Q: What does Boltzmann equation in r²SCAN give for LaCdPO (P4/nmm) (temperature: 300)?
A: The mean lattice thermal conductivity at 300 K by the Boltzmann equation in r2SCAN is 5.98 W/(m K), the lattice thermal conductivity in r2SCAN at 300 K in the worst direction is 2.92 W/(m K), the ratio of the lattice thermal conductivity in r2SCAN at 300 K in the best direction to that in the worst is 2.6, the mean width of the phonons, as a share of their frequency, in r2SCAN at 300 K is 2.2 % and the share of the lattice thermal conductivity that is tunnelling between modes at 300 K by the Boltzmann equation in r2SCAN is 1.85 %.

Q: What does GGA-PBEsol give for a (201) slab of PtHg intermetallic (P4/mmm)?
A: The surface energy is 1.06 J/m².

Q: What does r²SCANh give for the strontium bismuth oxide SrBi₂O₄ (C2/m)?
A: The formation energy is -1.83 eV per atom.

Task: estimate the HSE06 result for Na2In2Bi2Sb5As (Pmn21).
Answer: calculated least direct gap 0.78 eV

Q: What does r²SCAN give for Ti7Si4N13 (R-3m)?
A: The formation energy is -1.59 eV per atom.

Q: What does r²SCAN give for ScZrTc₄ intermetallic (P3̄m1)?
A: The bulk modulus is 214 GPa.

Q: What does r²SCAN give for Pt₃Ga₂ intermetallic (R3̄m)?
A: The volume is 16.7 Å³ per atom.

Task: estimate the r²SCAN+rVV10, from the Fermi surface result for Po₂Te₃ (R3̄m).
Answer: mean plasma frequency 9.38 eV

Task: estimate the r²SCAN+U result for WMoO4 (P2/c).
Answer: formation energy -2.05 eV per atom

Q: What does Boltzmann equation in PET-MAD, on a structure that the potential relaxed and DFT didn't give for the magnesium nickel oxide MgNiO₃ (R3̄) (temperature: 300)?
A: The share of the lattice thermal conductivity that is tunnelling between modes at 300 K by the Boltzmann equation in a learned potential is 1.12 %, the share of the heat-carrying phonons' scattering that is by four-phonon collisions at 300 K by the Boltzmann equation in a learned potential is 4.5 %, the free path beyond which half of the heat is carried at 300 K by the Boltzmann equation in a learned potential is 55.5 nm, the lattice thermal conductivity along a at 300 K by the Boltzmann equation in a learned potential is 25.85 W/(m K), the lattice thermal conductivity along b at 300 K by the Boltzmann equation in a learned potential is 25.85 W/(m K) and the lattice thermal conductivity along c at 300 K by the Boltzmann equation in a learned potential is 18.64 W/(m K).

Q: What does r²SCAN give for InNbO₂F (P4/mmm)?
A: The spin polarisation of the current, negative for the minority spin is 0.00 %, the lowest plasma frequency of any direction is 0.11 eV, the highest plasma frequency of any direction is 4.23 eV, the resistivity times mean free path is 27.6 10⁻¹⁶ Ω m², the resistivity times mean free path, along the best axis is 18.4 10⁻¹⁶ Ω m² and the root-mean-square Fermi velocity is 6.69 10⁵ m/s.

Task: estimate the r²SCAN result for Li₂Ni₃Co₃TiO₉(112̄1) (P31m) (remark: may be polar).
Answer: surface energy 1.25 J/m²

Q: What does Meep, on r²SCAN give for the strontium gold silicide Sr₂AuSi₃ (P6/mmm)?
A: The wire grid's extinction ratio at 365 nm is 30.9 dB and the wire grid's transmittance at 365 nm is 65 %.

Task: estimate the the Boltzmann equation for a metal (r²SCAN, scaled by Ziman's formula, with PBEsol's spin-orbit correction) result for PdPt₂Be₆ intermetallic (C222) (spin-orbit: if heavy).
Answer: phonon-limited resistivity at 77 K by Ziman's formula in r2SCAN, with any correction for spin-orbit coupling 2.13 μΩ cm

Q: What does r²SCAN give for a (311) slab of cesium zirconium telluride Cs₂ZrTe₃ (Cmcm)?
A: The surface energy is 0.17 J/m².

Task: estimate the r²SCAN+rVV10 result for KNa₃InGa₃BiSb₁₅(103) (Pm) (remark: may be polar).
Answer: surface energy 0.57 J/m²

Q: What does r²SCAN give for HgBe4I10 (C2/m)?
A: The electronic permittivity by r2SCAN is 3.49.

Task: estimate the HSE06 result for InSb₃O₆ (P2₁).
Answer: calculated band gap 2.70 eV

Task: estimate the r²SCAN result for a (022̄1) slab of Ca₂MgPd₃ intermetallic (R3̄m).
Answer: surface energy 1.03 J/m²

Task: estimate the r²SCAN result for AgSi₂P₃(100) (Cmc2₁) (remark: may be polar).
Answer: surface energy 0.74 J/m²

Q: What does r²SCAN+rVV10 give for InAs₂Se₆(021) (C2/c)?
A: The surface energy is 0.19 J/m².

Task: estimate the r²SCAN+rVV10 result for the (001) surface of Ga3AsS3 (Cm).
Answer: surface energy 0.72 J/m²

Q: What does r²SCAN give for BeSiP₂(110) (I4̄2d)?
A: The surface energy is 1.21 J/m².

Q: What does r²SCAN give for CaBi6S4 (P-3m1)?
A: The bulk modulus is 26 GPa.